Computed values

Ni2ZrSnO6 (R3), spins ferromagnetic by SCAN (remark: doubtful: it includes the strain energy of another functional's geometry) => E$_f$ -2.21 eV/atom
NbCo2Ag (Pm-3m) by AM05 (remark: doubtful: it includes the strain energy of another functional's geometry) => E$_f$ 0.11 eV/atom
Se2 Sn3 Te1 (No. 36) by PET-OMAD-S (machine-learned potential) (remark: doubtful: it includes the strain energy of another functional's geometry) => E$_f$ -0.26 eV/atom
Ba1 Ga3 Pt2 Sr1 (No. 8) by DFT (PBEsol) => E$_f$ -0.73 eV/atom
Ga5 In3 P7 Sb1 (No. 6) by PBEsol+D3(BJ) (remark: doubtful: it includes the strain energy of another functional's geometry) => E$_f$ -0.18 eV/atom
Hf1 N2 Zn1 (No. 156) by DFT (PBEsol) => E$_f$ -1.13 eV/atom
Mn1 Ta1 Ti2 (No. 139) by DFT (PBEsol) => E$_f$ -0.11 eV/atom
As1 Au1 Ca1 (No. 129) by DFT (r2SCAN) => E$_f$ -0.81 eV/atom
S4 Se3 Te1 Zr4 (No. 156) by mBEEF (remark: doubtful: it includes the strain energy of another functional's geometry) => E$_f$ -1.51 eV/atom
Fe4SiGe3 (Im-3m) by hybrid DFT (HSE06) (remark: doubtful: it includes the strain energy of another functional's geometry) => E$_f$ 0.50 eV/atom
C16 Cl8 N2 (No. 2) by HSE06+D3(BJ) => E$_f$ 0.13 eV/atom
Ag2 Co1 S4 Sn1 (No. 82) by mBEEF (remark: doubtful: it includes the strain energy of another functional's geometry) => E$_f$ -0.33 eV/atom
Nb1 P1 V2 (No. 63) by MS1 (remark: doubtful: it includes the strain energy of another functional's geometry) => E$_f$ -0.72 eV/atom
Ag1 K2 Rb3 Sb2 (No. 166) by hybrid DFT (HSE06) => E$_f$ -0.46 eV/atom
As4 B3 Ga3 Sb2 (No. 156) by PBEsol+D3(BJ) (remark: doubtful: it includes the strain energy of another functional's geometry) => E$_f$ 0.11 eV/atom
Rh1 V7 (No. 139) by WC (remark: doubtful: it includes the strain energy of another functional's geometry) => E$_f$ -0.20 eV/atom
Ag3 Ta2 (No. 139) by hybrid DFT (HSE06) (remark: doubtful: it includes the strain energy of another functional's geometry) => E$_f$ 0.38 eV/atom
Mo1 Nb1 Se6 W1 (No. 156) by rVV10 => E$_f$ -0.61 eV/atom
Sc3VO6 (R3) by MS-B86bl (remark: doubtful: it includes the strain energy of another functional's geometry) => E$_f$ -3.12 eV/atom
Os2B3 (P63/mmc) by MACE-MPA-0 (machine-learned potential) => E$_f$ -0.27 eV/atom
MgSnCl6 (P312) by DFT (r2SCAN) => E$_f$ -1.43 eV/atom
Ge2 O7 Sr3 (No. 139) by DFT (PBEsol) => E$_f$ -2.47 eV/atom
S8 Ta2 V1 Zr1 (No. 10) by HSE06+D3(BJ) (remark: doubtful: it includes the strain energy of another functional's geometry) => E$_f$ -1.38 eV/atom
As1 Ca1 (No. 189) by DFT (r2SCAN) => E$_f$ -1.29 eV/atom
Ga4 La2 Mn1 Ni3 (No. 115) by hybrid DFT (HSE06) => E$_f$ -0.52 eV/atom
Fe2CuCo2NiGa2 (P-4m2) by SevenNet-l3i5 (machine-learned potential) => E$_f$ -0.19 eV/atom
As1 Ga2 In2 Sb3 (No. 160) by MS0 => E$_f$ -0.12 eV/atom
Rh1 Ru1 (No. 51) by DFT (PBEsol) => E$_f$ 0.02 eV/atom
ordered Hf$_{0.8}$Zr$_{0.2}$Co (No. 123) by MS-B86bl (remark: doubtful: it includes the strain energy of another functional's geometry) => E$_f$ -0.48 eV/atom
Al1 Au2 Ti1 (No. 123) by r2SCAN-L (remark: doubtful: it includes the strain energy of another functional's geometry) => E$_f$ -0.37 eV/atom
Au6 Ba1 Ca3 Cu2 (No. 160) by DFT (r2SCAN) => E$_f$ -0.50 eV/atom
strontium monoaluminate (No. 40) by DFT (r2SCAN) => E$_f$ -3.36 eV/atom [experimental value: SrAl2O4 (SOL-A): formation enthalpy = -559.4 kcal/mol (298 K)]